Computed values

* Ni5SbP [P4/mmm]: r2SCAN Fermi-level density of states 0.73 per eV per atom
* Ca2Rh5Sn4 [Fmmm]: r2SCAN Fermi-level density of states 0.40 per eV per atom
* LaCuAgZn3 [P-6m2]: r2SCAN Fermi-level density of states 0.49 per eV per atom
* ZrPdAs [P-62m]: r2SCAN Fermi-level density of states 0.67 per eV per atom
* Hf2Pd9Cu [P4/mmm]: r2SCAN Fermi-level density of states 0.50 per eV per atom
* La2IrPt [P-3m1]: r2SCAN Fermi-level density of states 0.63 per eV per atom
* Ca2Ga2Al [C2/m]: r2SCAN Fermi-level density of states 0.40 per eV per atom
* Sc8CoAg2 [C2/m]: r2SCAN Fermi-level density of states 0.59 per eV per atom
* VNi4Ir [C2/m]: r2SCAN Fermi-level density of states 0.86 per eV per atom
* Na3Cr3TaSe8 [R-3m]: r2SCAN Fermi-level density of states 0.17 per eV per atom
* La5Fe2Cu [I4/mcm]: r2SCAN Fermi-level density of states 0.88 per eV per atom
* KMn5Se8 [C2/m]: r2SCAN Fermi-level density of states 0.43 per eV per atom
* Pd2PtAg2 [R-3m]: r2SCAN Fermi-level density of states 0.74 per eV per atom
* TiVN2 [P4/mmm]: r2SCAN Fermi-level density of states 0.34 per eV per atom
* Sc8As3Se4 [C2/m]: r2SCAN Fermi-level density of states 0.46 per eV per atom
* CoIr5 [P-62m]: r2SCAN Fermi-level density of states 0.84 per eV per atom
* Cu2Au2Ge [C2/m]: r2SCAN Fermi-level density of states 0.26 per eV per atom
* LaPt3Sb [I4mm]: r2SCAN Fermi-level density of states 0.52 per eV per atom
* Sr2Cu3Sn5 [Ibam]: r2SCAN Fermi-level density of states 0.36 per eV per atom
* Y5In3Al [P63/mcm]: r2SCAN Fermi-level density of states 0.60 per eV per atom
* Sc3Co2Ni [P4/mmm]: r2SCAN Fermi-level density of states 0.36 per eV per atom
* MgPtAuIn [P4mm]: r2SCAN Fermi-level density of states 0.28 per eV per atom
* Nb3MoS6 [P6322]: r2SCAN Fermi-level density of states 0.093 per eV per atom
* Ni5Sb2 [C2/m]: r2SCAN Fermi-level density of states 0.73 per eV per atom